According to DFT-r2SCAN, IrSSi (P21/c, No. 14) (at 600 K) has a median mean free path Λ of thermal energy carriers of 91 nm, a median group velocity of heat-carrying phonons of 3.0 km s⁻¹ and a median lifetime of heat-carrying phonons of 28 ps.
According to r2SCAN+SOC, positive charge carriers (holes) in O5SiZn2 (Imm2, No. 44) (remark: The holes are so heavy that they may hop rather than move in bands, which the calculation assumes) has a thermopower S with 1e+18 carriers/cm³ at room temperature of 775 uV/K, a thermopower S with 1e+19 carriers/cm³ at room temperature of 577 uV/K, a thermopower S with 1e+20 carriers/cm³ at room temperature of 378 uV/K and a thermopower S with 1e+21 carriers/cm³ at room temperature of 177 uV/K.
According to HSE06+SOC, positive charge carriers (holes) in rubidium platinum sulfide (RbPt2S3) (R-3m, No. 166) has a maximum power factor divided by relaxation time at room temperature of 15 ×10¹⁰ W/(m K² s), a maximum power factor divided by relaxation time at 600 K of 18 ×10¹⁰ W/(m K² s) and a maximum power factor divided by relaxation time at 900 K of 22 ×10¹⁰ W/(m K² s).
At the HSE06+SOC level, mobile electrons in thorium aluminum hydride (Th2AlH4) (I4/mcm, No. 140) shows a thermopower S with 1e+18 carriers/cm³ at room temperature of 4 uV/K, a thermopower S with 1e+19 carriers/cm³ at room temperature of 4 uV/K, a thermopower S with 1e+20 carriers/cm³ at room temperature of 4 uV/K and a thermopower S with 1e+21 carriers/cm³ at room temperature of 3 uV/K.
According to DFT-r2SCAN, bismuth magnesium manganese oxide (BiMgMnO6) (P-1, No. 2) has an rms displacement of Bi along the a axis at 298 K of 0.062 Å, a Bi rms displacement from equilibrium along b, ⟨u_b²⟩^(1/2), at 298 K of 0.066 Å, a Bi c-axis RMS displacement at 298 K of 0.087 Å, an rms displacement of Mg along the a axis at 298 K of 0.084 Å, a Mg rms displacement from equilibrium along b, ⟨u_b²⟩^(1/2), at 298 K of 0.100 Å and a Mg c-axis RMS displacement at 298 K of 0.075 Å.
At the r2SCAN+SOC level, C54 Al2Ru (remark: The undoped crystal's own electrons and holes change the coefficient by 10 μV/K or more up to 10¹⁸ per cm³ at 300 K, up to 10¹⁹ at 600 K and up to 10¹⁹ at 900 K, and the second set's often at heavier doping and lower temperature too. Those values hang on the gap, and on giving electrons and holes the same relaxation time. HSE06 gives these bands a gap of 0.58 eV) shows an intrinsic carrier density at room temperature of 7.2e+17 cm^-3, an intrinsic carrier density at 600 K of 9.1e+18 cm^-3 and an intrinsic carrier density at 900 K of 2.9e+19 cm^-3.
At the HSE06+SOC level, electrons in CaZnPb (P63mc) shows a thermopower S with 1e+18 carriers/cm³ at 900 K of -55 uV/K, a thermopower S with 1e+19 carriers/cm³ at 900 K of -56 uV/K, a thermopower S with 1e+20 carriers/cm³ at 900 K of -60 uV/K and a thermopower S with 1e+21 carriers/cm³ at 900 K of -63 uV/K.
At the DFT-r2SCAN level, Ag2GeMgO4 (I-4, No. 82) shows a heat of formation of -1.48 eV atom⁻¹.
According to DFT-r2SCAN, LiTaO3 (Pnma) has a calculated direct band gap of 3.18 eV and a calculated band-gap energy (incl. SOC) of 3.18 eV. In the lab, LiTaO3 (R3c) shows a smallest direct gap of 4.9 eV (298 K) and a band gap of 4.7 eV.
According to DFT-r2SCAN, BiMgO5P (P21/c, No. 14) (remark: without LO-TO splitting) has a highest-frequency Γ mode without LO–TO splitting of 1123 cm^-1.
According to DFT-r2SCAN, copper cobalt aluminum selenide (CuCoAlSe4) (P4122, No. 91) (at 600 K) has a frequency at which the normalised accumulated lattice thermal conductivity for 100 nm crystallites reaches 50% of 52 cm^-1 and a frequency at which the normalised accumulated lattice thermal conductivity for 100 nm crystallites reaches 90% of 112 cm^-1.
At the r2SCAN+SOC level, holes in CsBaPS4 (Pnma) shows a maximum power factor divided by relaxation time at room temperature of 12 ×10¹⁰ W/(m K² s), a maximum power factor divided by relaxation time at 600 K of 18 ×10¹⁰ W/(m K² s) and a maximum power factor divided by relaxation time at 900 K of 22 ×10¹⁰ W/(m K² s).
According to r2SCAN+rVV10 and r2SCAN, calcium aluminum antimonide (Ca5Al2Sb6) (Pbam, No. 55) has an α_e of 0.431, an electron polaron binding energy E_p of 11 meV, an electron polaron mass of 0.38 m0, a hole Fröhlich coupling constant of 0.535, a hole polaron binding energy of 13 meV and a polaron mass for holes of 0.49 m0.
At the DFT-r2SCAN level, β-FSY (remark: has imaginary modes; without LO-TO splitting) shows a highest-frequency Γ mode without LO–TO splitting of 496 cm^-1.
According to r2SCAN+SOC, positive charge carriers (holes) in PbSb2Te4 (R-3m, No. 166) (remark: The undoped crystal's own electrons and holes change the coefficient by 10 μV/K or more up to 10¹⁸ per cm³ at 300 K, up to 10¹⁹ at 600 K and up to 10²⁰ at 900 K, and the second set's often at heavier doping and lower temperature too. Those values hang on the gap, and on giving electrons and holes the same relaxation time. r2SCAN usually makes a gap too narrow. HSE06 gives these bands a gap of 0.12 eV) has a maximum power factor divided by relaxation time at room temperature of 14 ×10¹⁰ W/(m K² s), a maximum power factor divided by relaxation time at 600 K of 33 ×10¹⁰ W/(m K² s) and a maximum power factor divided by relaxation time at 900 K of 55 ×10¹⁰ W/(m K² s).
At the DFT-r2SCAN level, calcium zirconium tin nitride (Ca2ZrSnN4) (P2/m, No. 10) shows a static dielectric constant ε_0 of 58.5.